Computed values

compound  space group  system  theory  remark  result
bixbyite indium(III) oxide  Ia-3  Mo_{In} defect, C2-symmetry In site, charge +2, N↑ − N↓ = 1, free carriers not scattering phonons, 1e20 cm⁻³ defects  r2SCAN + T-matrix and Boltzmann transport  this method missed its lab check on dopants that give free carriers; the defect's scattering is probably a little low; leaves out scattering by the defect's spin or reorientation  average phonon-defect relaxation rate 1/τ at 0.5 THz, force-constant change only 0.025 ns⁻¹; average phonon-defect relaxation rate 1/τ at 1 THz, force-constant change only 0.38 ns⁻¹; average phonon-defect relaxation rate 1/τ at 1.5 THz, force-constant change only 1.9 ns⁻¹; average phonon-defect relaxation rate 1/τ at 2 THz, force-constant change only 7.1 ns⁻¹; average phonon-defect relaxation rate 1/τ at 3 THz, force-constant change only 57 ns⁻¹; average phonon-defect relaxation rate 1/τ at 4 THz, force-constant change only 68 ns⁻¹
monoclinic HfO2  P21/c  Ti on Hf's site next to interstitial Li, in its lowest form at each charge  DFT (r2SCAN)  not checked against measurements  trace of the relaxation volume tensor for q = +1, EF at the VBM -2.3 Å³; defect relaxation volume in charge state +1 at EF = E_CBM -1.4 Å³; linear strain dependence of the formation energy under in-plane biaxial tension on (001), defect charge +1, Fermi level pinned at the valence band edge 80 meV/%; first derivative of the defect formation energy with respect to tensile strain, [100] uniaxial stress, q = +1, Fermi level pinned at the top of the valence band 33 meV/%
(001)-oriented anatase TiO2 after surface hydroxylation (4.7 × 10¹⁴ terminal OH groups/cm²)  -  Cl atom (bonded to 2 F, and to O of the surface) of intact adsorbed ClF3, adsorbate coverage of 0.78 per nm²  PBEsol ΔSCF on r2SCAN+rVV10 geometries  not checked against measurements; the real surface's full reconstruction is left out; partly dissociated, with a bond stretched by over 18%; less sure, as electrons probably drifted into a level that the hole pulls down; functionals disagree widely  EB(Cl 2p3/2) − EB(Cl 2p3/2 of Cl bonded to 3 F in gas-phase ClF3) -4.02 eV
amorphous In-Ga oxide (In:Ga = 1:1)  -  O atom (bonded to 2 In and 2 Ga; to 1 In and 2 Ga without the defect; 3.43 Å from the defect) at interstitial H (charge -1; as a hydroxyl; nearest metals Ga at 2.3 Å, Ga at 2.6 Å, In at 2.6 Å, In at 2.9 Å and Ga at 3.1 Å)  DFT (r2SCAN)  not checked against measurements; a learned potential made the glass; metals trap two of the electrons, and in HSE06 such forms are almost never as stable as charge +1; includes a lasting rearrangement of the glass; without the cell's charged background, about 0.2 eV higher per unit of positive charge; with the core hole its sign may differ  initial-state oxygen 1s core-electron binding energy minus its mean value in the film without defects 0.68 eV; defect-induced initial-state shift in the O 1s binding energy of the same atom 0.03 eV
bare (110)-oriented tungsten surface  -  Mg atom (bonded to 2 C, and to 4 W of the surface) of intact adsorbed MgCp2, adsorbate coverage of 0.88 per nm²  r2SCAN ΔSCF on r2SCAN+rVV10 geometries  not checked against measurements; partly dissociated, with a bond stretched by over 18%  core-level Mg 2p3/2 binding-energy shift (relative to Mg bonded to 10 C in gaseous MgCp2, after adding the adsorbate-free surface's work function) -1.97 eV; initial-state part of the Mg 2p3/2 shift (relative to Mg bonded to 10 C in gaseous MgCp2, after adding the adsorbate-free surface's work function) 0.96 eV; final-state (screening) part of the Mg 2p3/2 shift (relative to Mg bonded to 10 C in gaseous MgCp2, after adding the adsorbate-free surface's work function) -2.93 eV
c-boron nitride  -  C_{i} defect, q = -1, S = 1/2, n_def = 1 × 10²⁰ cm⁻³, no scattering by free electrons or holes  PBEsol (partly with r2SCAN force constants) + T-matrix and Boltzmann transport  the same calculation in r2SCAN missed its lab check on dopants that give free carriers; the defect's scattering is probably a little low; leaves out scattering by the defect's spin or reorientation; from a small supercell, whose images affect the defect strongly  average phonon-defect relaxation rate 1/τ at 3 THz, force-constant change only 0.46 ns⁻¹; average phonon-defect relaxation rate 1/τ at 4 THz, force-constant change only 1.8 ns⁻¹; average phonon-defect relaxation rate 1/τ at 6 THz, force-constant change only 27 ns⁻¹; average phonon-defect relaxation rate 1/τ at 8 THz, force-constant change only 130 ns⁻¹; average phonon-defect relaxation rate 1/τ at 12 THz, force-constant change only 100 ns⁻¹; average phonon-defect relaxation rate 1/τ at 16 THz, force-constant change only 94 ns⁻¹
clean AlN(11-20) slab  -  reaction PH3(g) → PH2* + H* (dissociative adsorption; PH2 goes to the Al atom and H to the N atom) at two bonded surface atoms (bare Al and bare N), calculated in a cell of 1.07 square nanometers  HSE06-D3(BJ)//r2SCAN+rVV10  r2SCAN+rVV10 missed its lab check on barriers  E(TS) − E(adsorbed reactants) 1.20 eV; transition state energy ETS referenced to the non-interacting reactants 0.03 eV; ΔE‡_rev 1.59 eV
α-In2Se3-type In2Se2Te monolayer ordered Se-In-Te-In-Se upward  -  relaxed from a polar start, tetrahedral metal below and octahedral metal above  DFT-LDA  not checked against measurements; another form is lower than the polar one  lattice const. 4.055 angstrom